Computed values

crystal & space group & system & theory & remark & result \\
\hline
Ru(dmpd)2 adsorbed on Ru(0001) precovered with 1.3 dmpd per nm² & - & 1.59 nm² cell, dmpd: 2,4-dimethylpentadienyl & RPBE//rev-vdW-DF2 & the same calculation in rev-vdW-DF2 missed its lab check on clean surfaces & adsorption energy (negative if bound) 1.71 eV; change in adsorption energy from the clean surface (positive if weaker) 0.76 eV \\
(001)Ge/GeO2 structure & - & O atom (bonded to 1 H at 0.98 Å and 1 Ge at 1.76 Å with an angle of 113°; bonded to the added H; 4.6 Å into the amorphous GeO2 from the interface) at interstitial H (charge 0; spin moment 1 μB; 3.7 Å into the amorphous GeO2 from the interface) in a stack & HSE & one small model of the interface; the H stays a proton, with its electrons on the stack's own atoms & intrinsic-atomic-orbital (IAO) charge of O (ground state) -0.77 e \\
monoclinic ZrO2 & - & N_O center, 3-fold Zr-coordinated O site, mean distance 2.09 Å, total magnetic moment 1 μB for q = +2 and 0 μB for q = +1, metastable configuration for q = +1 & r²SCAN & it has rearranged away from the named sites; one charge is never the lowest (negative U); such barriers missed their lab check, and real ones can be far lower & classical capture barrier from the configuration-coordinate curves (electron capture at charge +2) 1.26 eV; Marcus capture barrier (electron capture at charge +2) 0.36 eV \\
CaMgSi2O6 with an amorphous structure & - & reaction Mg-O + NH3 → Mg-NH2 + H-O of one molecule with one Mg-O bond, at one 2.01 Å bond picked for a low transition state, with the attacked Mg bonded to 4 O, and the leaving O to 1 Si, 2 Mg and 1 Ca at angles of 87°, 113° and 126° to the bond, with the molecule beside it, before it reacts & r2SCAN+rVV10 & a learned potential made the glass; other bonds change too & Bader charge of the attacked Mg 1.71 e; Bader charge of the leaving O -1.62 e; Bader charge of the molecule's N -1.36 e; Bader charge of the transferred H 0.42 e \\
monoclinic HfO2(001) hydroxylated to 7.6 bridged OH groups/nm² & - & surface O atom (bonded to H and 2 Hf; donating an H bond to Br; 0.2 Å below the adsorbate-free surface's top heavy atom) beside reacted HBr (split into Br (on Hf) and H (on O)), surface concentration Γ = 0.95 nm⁻² & r2SCAN on r2SCAN+rVV10 geometries & other products may be lower & Bader charge of O (ground state) -1.39 e; Bader charge of O (with the core hole, counting its charge) -0.86 e \\
protonolysis channel of the gas-phase WF6 + CH3C(O)OH reaction leading to W(CH3C(O)O)F5 + HF & - & - & ωB97M-V//ωB97X-D3(BJ) & this method missed its lab check on transition metals' reaction enthalpies & reaction enthalpy at 298 K 41.7 kJ/mol; Gibbs energy of reaction at 100 °C and 1 bar 43.7 kJ/mol; Gibbs energy of reaction at 200 °C and 1 bar 44.6 kJ/mol; Gibbs energy of reaction at 300 °C and 1 bar 45.4 kJ/mol; Gibbs energy of reaction at 400 °C and 1 bar 46.2 kJ/mol \\
the gas-phase ion-pair formation e⁻ + SeH(NMe2) → SeH⁻ + NMe2⁺ (rearranged) + e⁻ & - & - & PBE0-D3(BJ)//ωB97X-D3(BJ) & not checked against measurements & thermochemical threshold energy at 0 K 5.75 eV \\
isolated H adatom on Fe(100) & - & - & r2SCAN+rVV10 & this method missed its lab check on barriers & hopping diffusion barrier in the easiest direction 0.135 eV \\
gas-phase dissociative ionization e⁻ + Zr(NH2)3(NMe2) → Zr(NH2)3 + NMe2⁺ (rearranged) + 2 e⁻ & - & - & PBE0-D3(BJ)//ωB97X-D3(BJ) & not checked against measurements & thermochemical threshold energy at 0 K 9.47 eV \\
substrate-free ultrathin film of anatase-type TiO2 (parent space group I41/amd, (101) orientation, 6 cation layers) & - & 2×1 supercell, non-passivated, 1 Be_Ti and 1 V_O in each 39 Å² cell, dopants placed in the interior (middle) layers & r2SCAN+rVV10 & not checked against measurements & mean effective coordination number of Be 3.9; mean bond length of Be 1.668 Å; mean Bader charge of Be 1.75 e; shortest distance from Be to O vacancy 2.45 Å; mean change in the bond vectors far from the dopants 0.03 Å \\
reaction of SiH2I2 with SiH2Cl2 to form SiH2ISiHCl2 and HI in the gas phase & - & - & CCSD(T)//ωB97X-D3(BJ) & not checked against measurements & reaction enthalpy at 298 K 75.9 kJ/mol \\
NiSi & Pnma & Sc diffusion via vacancies, Ni-substitutional, in a pair with V_Ni, axes chosen so that c > a > b, rich limits at Δμ_i = 0 or zero vacancy formation energy, whichever is reached first, without other compounds & r²SCAN & this method missed its lab check; an upper bound; diffusion in real samples may be far faster & activation energy of diffusion with equilibrium vacancies (Ni-rich) 3.47 eV; activation energy of diffusion with equilibrium vacancies (Si-rich) 2.52 eV \\